Simulation summary

At the HSE06 on r2SCAN geometries level, an O atom (bonded to 1 In, 1 Ga and 1 Zn at 1.78 to 2.07 Å) in low-density amorphous structure of InGaZnO₄ at 4.75 grams per cubic centimetre (non-defective cell, melt-quench realization 3) (remark: such values missed their lab check; a learned potential made the glass; the sign means little, as η is near 1) shows a quadrupole coupling C_Q of ¹⁷O of 4.98 MHz.